Compound & Space group & Method & Result \\
\hline
HoRh3B2 & P6/mmm & DFT-r2SCAN & spectral reflectance R(λ) at 450 nm 46 %; spectral reflectance R(λ) at 550 nm 54 %; spectral reflectance R(λ) at 633 nm 58 %; spectral reflectance R(λ) at 650 nm 59 % \\
Sc2TaGe2 & P4/mbm & DFT-r2SCAN & main component Vzz of the EFG tensor at Sc -0.94 ×10²¹ V/m²; asymmetry parameter of the electric field gradient at Sc 0.27; magnitude of the Sc quadrupole coupling constant 4.99 MHz; position of the highest-frequency peak in the scandium NQR spectrum 1.06 MHz; main component Vzz of the EFG tensor at Ta 18.4 ×10²¹ V/m²; asymmetry parameter of the electric field gradient at Ta 0.00 \\
Si2PoSe3 & Cm & r²SCAN+rVV10 & cell volume per atom 30.7 Å^3/atom \\
Rb2CuVBr6 & P-3m1 & r²SCAN+U+rVV10 & average atomic basin volume of rubidium from Bader analysis 28.5 Å^3; average atomic basin volume of copper from Bader analysis 12.2 Å^3; average atomic basin volume of vanadium from Bader analysis 10.2 Å^3; average atomic basin volume of bromine from Bader analysis 34.3 Å^3 \\
CsRbOsF6 & P312 & DFT-r2SCAN & osmium site moment 1.03 μ_B \\
BaLaCoTaO6 & Cm & DFT-HSE06 & calculated E_gap 4.01 eV \\
Cs2Mg3Br8 & C2/m & r²SCAN+rVV10 & valence-band separation Ev1 − Ev2 0.00 eV \\
C10H14N2O6S2 & P21/c & r²SCAN+rVV10 & average atomic basin volume of carbon from Bader analysis 10.7 Å^3; average atomic basin volume of hydrogen from Bader analysis 3.9 Å^3; average atomic basin volume of oxygen from Bader analysis 17.3 Å^3; average atomic basin volume of nitrogen from Bader analysis 16.4 Å^3; average atomic basin volume of sulfur from Bader analysis 5.2 Å^3 \\
TlCoZrS3 & P21/m & DFT-r2SCAN & formation energy from the elements -1.14 eV atom⁻¹ \\
Hg3CdH4 & Immm & r²SCAN+rVV10 & electronic DOS at the Fermi energy 0.17 per eV per atom \\
LiPaSe2 & R-3m & DFT-r2SCAN & dNN(Li–Se) 2.78 angstrom; dNN(Pa–Se) 2.92 angstrom \\
ZrCoAu & Cmcm & DFT-r2SCAN & volume dependence of the magnetic moment, ∂ln m/∂ln V 1.65; bulk modulus of elasticity 150 GPa \\
WCrNiIr & Pmmm & DFT-r2SCAN & Ir 5d electron count per atom (filled states) 7.9; occupied Ir 5d band centre relative to EF -3.89 eV \\
Ba2BiBr & R-3m & r²SCAN+rVV10 & valence-band hole effective mass within the ab plane 1.5 m₀; mh* along c 2.4 m₀ \\
Pu(BF4)3 & P63/m & r²SCAN shifted to the HSE06 gap & threshold energy for direct absorption of 1 per micrometer 7.45 eV; calculated absorption edge offset above Eg 3.74 eV; threshold energy for direct absorption of 10 per micrometer 8.42 eV; direct optical absorption coefficient α at λ = 589 nm 0.00 per μm; ideal solar cell efficiency for a 0.5 μm thick absorber with direct absorption only 0.1 % \\
Cs3Nd2ErSe6 & C2/m & r²SCAN+rVV10 & formation energy from the elements -2.03 eV atom⁻¹ \\
Ti4AuAlC2 & P-6m2 & DFT-r2SCAN & unscreened plasma frequency 3.27 eV; √⟨v_F²⟩ 3.22 ×10⁵ m/s; bulk resistivity × electron mean free path 16.1 ×10⁻¹⁶ Ω m²; smallest principal plasma frequency 2.53 eV; largest principal plasma frequency 3.59 eV; resistivity × MFP along the best axis 13.7 ×10⁻¹⁶ Ω m² \\
ScNi2Al2 & P4/nmm & DFT-r2SCAN & product of resistivity and electron mean free path along the least favourable axis 34.4 ×10⁻¹⁶ Ω m² \\
K2MgZr2Se6 & C2/m & r²SCAN+rVV10 & K 3p electron count per atom (filled states) 6.0; centroid of the occupied K 3p PDOS (E_VBM = 0) -13.63 eV; Zr 4d electron count per atom (filled states) 2.6; Se 4p electron count per atom (filled states) 4.9; centroid of the occupied Se 4p PDOS (E_VBM = 0) -2.10 eV \\
Sr2Pd4ZnAs3 & P-4m2 & DFT-r2SCAN & unscreened Drude plasma energy 4.02 eV; lowest of the three principal unscreened plasma energies 3.06 eV; lowest plasmon energy 13.11 eV; plasmonic figure of merit −ε′/ε″ at 633 nm 0.51; opaque-surface solar absorptance α_sol 43 %; visible light transmittance of a 10 nm film 45 % \\
SrMgGaAl2 & Imm2 & DFT-r2SCAN & unscreened Drude plasma energy 4.27 eV; lowest of the three principal unscreened plasma energies 3.03 eV; lowest plasmon energy 12.41 eV; opaque-surface solar absorptance α_sol 43 %; visible light transmittance of a 10 nm film 19 %; hyperbolic bandwidth 0.32 eV \\
Y3RuPd2 & P4/mmm & DFT-r2SCAN & C_abs/V of a small sphere in water (400–700 nm) 25 μm²/μm³; C_abs/V of a small sphere in water (700–1350 nm) 5.4 μm²/μm³ \\
KMnCrCl6 & P-31c & r²SCAN+U+rVV10 & main component Vzz of the EFG tensor at K -1.15 ×10²¹ V/m²; asymmetry parameter of the electric field gradient at K 0.00; magnitude of the K quadrupole coupling constant 1.67 MHz; position of the highest-frequency peak in the potassium NQR spectrum 0.835 MHz; main component Vzz of the EFG tensor at Mn 0.86 ×10²¹ V/m²; asymmetry parameter of the electric field gradient at Mn 0.00 \\
CsK3Cd2Pb2 & Pm & DFT-r2SCAN & CBM effective mass 0.47 m₀ \\
Co4RhIr3 & C2/m & DFT-r2SCAN & N(EF) including spin-orbit coupling 1.06 per eV per atom; cohesive energy with SOC 5.31 eV atom⁻¹ \\
MnBr2F8 & P-1 & r²SCAN+rVV10 & hull distance 225 meV per atom; cohesive energy (E_coh) 2.66 eV atom⁻¹; D_calc 3.86 g/cm^3 \\
GdBiO2Br2 & P4mm & r²SCAN+rVV10 & average spin moment per Gd atom including induced moments 7 μ_B \\
Sr2Ca6IrPt & Fm-3m & DFT-r2SCAN & single-crystal elastic constant C11 61.8 GPa; single-crystal elastic constant C12 13.9 GPa; single-crystal elastic constant C44 12.9 GPa \\
La3CuAl3 & C2/m & DFT-r2SCAN & hyperbolic bandwidth 0.00 eV; mean interband ε″ (800–2500 nm) 40 \\
BaMnAlF7 & C2/c & r²SCAN+U & magnitude of the Al quadrupole coupling constant 2.64 MHz; position of the highest-frequency peak in the aluminum NQR spectrum 0.781 MHz \\
Rh2Ga3 & P-3m1 & DFT-r2SCAN & L* value 77; CIELAB a* (+ red, − green) -3; CIELAB b* 9; CIELAB chroma C* 10 \\
KFeGaF6 & C2/c & r²SCAN+U & main component Vzz of the EFG tensor at K -1.31 ×10²¹ V/m²; asymmetry parameter of the electric field gradient at K 0.19; magnitude of the K quadrupole coupling constant 1.91 MHz; position of the highest-frequency peak in the potassium NQR spectrum 0.962 MHz; main component Vzz of the EFG tensor at Fe 18.8 ×10²¹ V/m²; asymmetry parameter of the electric field gradient at Fe 0.43 \\